Calculations on a neutral silver-on-silicon antisite (Ag(Si)) in SrAg2Si2 (I4/mmm, No. 139) (pure-element reservoirs, 25-atom supercell) with r2SCAN yield an E_form of 0.7 eV.